First-principles data

DD-RSH-CAM predicts that C12H12S4 (No. 14) has a calculated band gap of 3.4 eV. r2SCAN meta-GGA gives UReB3 (No. 194) ((0001) biaxial strain, ε∥ = +3.6%, ε⊥ = 0) a lowest optical phonon at the zone centre (negative if imaginary) of 115.8 cm⁻¹. HSE03 predicts that HfTa2C (Cmmm) has a calculated band gap of 0.0 eV. DFT (PBEsol) predicts that Mg4Ce2PtCu (No. 38) (shear strain of +3.38% between the [100] and [010] directions) has a mean distance to the nearest neighbour of 2.781 Å, a shortest distance from Ce to its first shell of neighbours of 2.896 Å and a longest distance from Ce to its first shell of neighbours of 3.451 Å.